Calculated properties

structurally distorted (100)-oriented cubic TaN with a bare surface, surface Ta atom (bonded to 5 N, and to F of the adsorbate; 0.5 Å below the adsorbate-free surface's top heavy atom; one of 2 alike) beside reacted NF3 (split into N (on Ta) and 3 × F (on Ta)), surface concentration Γ = 0.65 nm⁻² | r2SCAN+rVV10 (remark: the thin slab distorts; the surface is metastable, as it has a lower form; other products may be lower) | d$_{min}$(Ta–N): 2.10 Å | maximum Ta–N bond length: 2.29 Å | tantalum–fluorine bond distance to the adsorbate: 1.91 Å